crystal & symmetry & case & theory & remark & result \\
\hline
monoclinic Hf3Zr2S10 (hafnium zirconium sulfide) & C2/m & atomically thin sheet, 1-layer-thick film & rev-vdW-DF2 & - & electron affinity 5.41 eV \\
rhombohedral GaAl4P5 (gallium aluminum phosphide) & R3m & (11-20) slab, t_film = 3.9 Å & PBEsol & - & calculated band gap 2.09 eV \\
orthorhombic SiGe & Pmma & (001) slab, 16.5 Å film with H-terminated surfaces & MS2 & - & electron affinity 3.72 eV \\
kesterite-type copper zinc germanium selenide & - & neutral selenium interstitial, 32-atom supercell, elemental reference states & PBEsol & doubtful: it includes the strain energy of another functional's geometry & formation energy 2.53 eV \\
Sn2ZrPtS4Se4 & - & atomically thin sheet & HSE06@PBE & - & electron affinity 5.22 eV \\
hexagonal Al2B2PN3 & P-6m2 & - & LDA & - & density of states within about 0.4 eV of the Fermi level 0.083 states/eV per atom; highest zone-centre vibration of the computed cell 904.7 cm⁻¹ \\
monoclinic ZrSnS4 (zirconium tin sulfide) & P2/m & - & r2SCAN+D3(BJ) & doubtful: the gap is so narrow that the bands may be inverted & mean electron effective mass 0.42 m_e \\
zhangpeishanite (BaFCl) & - & (100) slab, t_film = 11.1 Å & PBE & - & calculated smallest direct gap 4.960 eV \\